Simulation summary

Task: estimate the r²SCAN+SOC result for ordered SrSe0.2S0.8 (C2/m).
Answer: spin-orbit split-off energy 0.19 eV, spin-orbit-induced spin splitting in the valence band 0.00 meV, valence-band spin-splitting constant 0.00 eV Å, spin splitting of the conduction band 0.00 meV and spin-splitting coefficient α_CB 0.00 eV Å